Simulation summary

With rVV10, we obtain for CaSr2Br6 (R-3m, no. 166) a hole mass (harmonic mean over directions) of 0.953 m_e, a shear modulus (Hill average) of 8.06 GPa, a Young's modulus (Hill average) of 20.94 GPa, an elastic constant C11 of 36.08 GPa and an elastic constant C12 of 11.77 GPa.
Calculations on Lu2GaAl2N5 (I-4m2) with PBEsol yield a hole mass (harmonic mean over directions) of 1.252 m_e, a shear modulus (Hill average) of 51.48 GPa, a Young's modulus (Hill average) of 139.5 GPa, an elastic constant C11 of 283.4 GPa and an elastic constant C12 of 66.17 GPa.
Calculations on Pb5SSe2Te2 (R3m, no. 160) with LDA (remark: doubtful: the gap is so narrow that the bands may be inverted) yield a hole mass (harmonic mean over directions) of 0.084 m_e.
With LDA, we obtain for Al3PAs2 (P3m1) a hole mass (harmonic mean over directions) of 0.278 m_e, a shear modulus (Hill average) of 43.10 GPa, a Young's modulus (Hill average) of 109.7 GPa, an elastic constant C11 of 146.4 GPa and an elastic constant C12 of 52.02 GPa.
With TM, we obtain for Be3ZnS2Se2 (R3m, no. 160) a hole mass (harmonic mean over directions) of 0.457 m_e.
With r2SCAN+D3(BJ)-ATM, we obtain for K3Ta2PO9 (P-3m1) a hole mass (harmonic mean over directions) of 1.369 m_e.
Calculations on LaCuSnS3 (P2_1/m, no. 11) with PBEsol yield a hole mass (harmonic mean over directions) of 0.776 m_e, a shear modulus (Hill average) of 16.03 GPa, a Young's modulus (Hill average) of 41.90 GPa, a Poisson's ratio (Hill average) of 0.307 and a longitudinal speed of sound in a polycrystal of 3.368 km/s.
With r2SCAN+D3(BJ)+SOC, we obtain for HgBe2SSe2 (P3m1) a hole mass (harmonic mean over directions) of 0.354 m_e.
Calculations on RaPbSe2 (R-3m, no. 166) with SOGGA yield a hole mass (harmonic mean over directions) of 0.501 m_e, a shear modulus (Hill average) of 22.14 GPa, a Young's modulus (Hill average) of 57.18 GPa, an elastic constant C11 of 72.40 GPa and an elastic constant C12 of 24.14 GPa.
With HISS, we obtain for KGaGeSe2S2 (C2) a hole mass (harmonic mean over directions) of 1.739 m_e, a highest zone-centre vibration of the computed cell of 407.9 cm⁻¹ and an energy of mixing from KGaGeS4 and KGaGeSe4 in the I-4 structure of 3.656 meV/atom.
Calculations on CuGa2AsSeS (C222_1, no. 20) with r2SCAN yield a hole mass (harmonic mean over directions) of 0.191 m_e, a highest zone-centre vibration of the computed cell of 333.5 cm⁻¹ and an energy of mixing from CuGa2AsSe2 and CuGa2AsS2 in the I-4m2 structure of -0.569 meV/atom.
With r2SCAN+D3(BJ), we obtain for magnesium selenate (Pmn2_1, no. 31) a hole mass (harmonic mean over directions) of 2.285 m_e and an energy relative to the Cmcm structure of 35.45 meV/atom.
With PBEsol, we obtain for LiBiF6 (P312) (remark: doubtful) a hole mass (harmonic mean over directions) of 4.169 m_e.
With BEEF-vdW, we obtain for Fr3ScF6 (I4/m, no. 87) (remark: doubtful) a hole mass (harmonic mean over directions) of 5.575 m_e.
Calculations on Cs2CaTe2 (Ibam) with PBEsol yield a hole mass (harmonic mean over directions) of 0.990 m_e, a shear modulus (Hill average) of 4.40 GPa, a Young's modulus (Hill average) of 11.96 GPa, a Poisson's ratio (Hill average) of 0.358 and a longitudinal speed of sound in a polycrystal of 2.270 km/s.
Calculations on ScBi2AsSe4Te2 (Cm, no. 8) with r2SCAN+D3(BJ) (remark: doubtful) yield a hole mass (harmonic mean over directions) of 0.579 m_e.
With r2SCAN+D3(BJ), we obtain for YZnPS (R-3m, no. 166) a hole mass (harmonic mean over directions) of 0.406 m_e.
With r2SCAN+rVV10, we obtain for MgCa2F6 (P-31m, no. 162) a hole mass (harmonic mean over directions) of 2.150 m_e.
Calculations on Cu2GaBS4 (I-4, no. 82) with TASK yield a hole mass (harmonic mean over directions) of 1.151 m_e.
Calculations on AlRhF6 (R-3, no. 148) with WC (remark: doubtful) yield a hole mass (harmonic mean over directions) of 6.508 m_e.
With HSE06, we obtain for LaAlF6 (Fm-3m) (remark: doubtful) a hole mass (harmonic mean over directions) of 5.951 m_e.
Calculations on Mg2AsP3 (C2, no. 5) with OFR2 yield a hole mass (harmonic mean over directions) of 0.349 m_e.
Calculations on Lu2Cu2S2TeSe (Cm, no. 8) with PBEsol yield a hole mass (harmonic mean over directions) of 0.272 m_e, a shear modulus (Hill average) of 30.00 GPa, a Young's modulus (Hill average) of 77.09 GPa, a Poisson's ratio (Hill average) of 0.285 and a longitudinal speed of sound in a polycrystal of 3.708 km/s.
Calculations on Ge5SSe2Te2 (Cm) with LDA (remark: doubtful: it relaxed to a cell whose proportions differ from the given one's by over 8%) yield a hole mass (harmonic mean over directions) of 0.077 m_e.
Calculations on BAl2P2As (P3m1, no. 156) with WC yield a hole mass (harmonic mean over directions) of 0.302 m_e.
With r2SCAN, we obtain for HgCd2S2Se (I-4m2, no. 119) a hole mass (harmonic mean over directions) of 0.206 m_e, a shear modulus (Hill average) of 15.59 GPa, a Young's modulus (Hill average) of 42.86 GPa, an elastic constant C11 of 84.41 GPa and an elastic constant C12 of 35.89 GPa.
Calculations on Mg2Cd2Sn2Se5S (Cm) with mBEEF yield a hole mass (harmonic mean over directions) of 0.483 m_e.
With HISS, we obtain for PbCl2F (I4/mmm, no. 139) a hole mass (harmonic mean over directions) of 0.454 m_e.
Calculations on CsH2As (C2, no. 5) with r2SCAN+D4 yield a hole mass (harmonic mean over directions) of 0.607 m_e.
Calculations on Na2K2SSe (P4mm) with PBEsol (remark: doubtful: two programs disagree under PBEsol) yield a hole mass (harmonic mean over directions) of 1.815 m_e.
With r2SCAN, we obtain for Ga5Al2PAs6 (R3m, no. 160) a hole mass (harmonic mean over directions) of 0.183 m_e.
With PBEsol, we obtain for strontium phosphide (C2/m, no. 12) (remark: doubtful) a hole mass (harmonic mean over directions) of 0.807 m_e.